First-principles data

Compound  Case  Theory  Remark  Vertical level above valence band of Al0.25Ga0.75N (charge -2 to -3) [eV]  Relaxation energy after the vertical transition (charge -2 to -3) [eV]  Mass-weighted displacement ΔQ between the charge states (-2/-3) [amu^½ Å]
Ga vacancy near the SiO2 interface on both polar faces of Al0.25Ga0.75N  depth 3.9 Å in Al0.25Ga0.75N, interface 2 = N-polar (000-1) Al0.25Ga0.75N meeting SiO2, 4 N nearest neighbours  HSE06  one site in one model; not converged with the cell's size; an unsure charge correction; this method missed its lab check; includes rebonding  3.07  0.86  8.4